First-principles data

DFT (PBEsol) run on SnGe₃C₂ (space group No. 156), (112̄0) facet, film thickness 5.4 Å finished: surface energy = 0.77 J m-2
r2SCAN+SOC run on Ga₂PdRu (space group No. 123), (110) facet, film thickness 4.3 Å finished: surface energy = 1.58 J m-2
EAM (force field) run on Fe4Pd4Ni (space group I4/mmm), (001) surface, 7.2 Å film finished: surface energy = 1.72 J m-2
DFT-LDA run on PdCsTe (space group No. 12), (010) facet, film thickness 4.6 Å (remark: doubtful: it includes the strain energy of another functional's geometry) finished: surface energy = 0.68 J m-2
HSEsol run on NiVGe (space group No. 62), (010) facet, film thickness 7.2 Å (remark: doubtful: it includes the strain energy of another functional's geometry) finished: surface energy = 1.92 J m-2
DFT (r2SCAN) run on AlGa₂Ca (space group No. 62), (001) facet, film thickness 16.7 Å finished: surface energy = 0.92 J m-2
PET-OMAD-S (machine-learned potential) run on SnGaZr₄C₂ (space group No. 187), (112̄0) facet, film thickness 6.6 Å finished: surface energy = 1.99 J m-2
DFT (PBEsol) run on NiPdIr₂ (space group No. 166), (112̄0) facet, film thickness 8.1 Å finished: surface energy = 2.76 J m-2
DFT (r2SCAN) run on LuKO₂ (space group No. 194), (112̄0) facet, film thickness 6.7 Å finished: surface energy = 1.15 J m-2
DFT (r2SCAN) run on CdSe (space group P42/mnm), (110) surface, 7.9 Å film finished: surface energy = 0.32 J m-2
HISS+SOC run on BaSrMgAs2 (space group Cmc21), (110) surface, 13.1 Å film (remark: doubtful: it includes the strain energy of another functional's geometry) finished: surface energy = 0.90 J m-2
CHGNet 0.3.0 (machine-learned potential) run on LaSO (space group No. 64), (110) facet, film thickness 8.0 Å finished: surface energy = 0.53 J m-2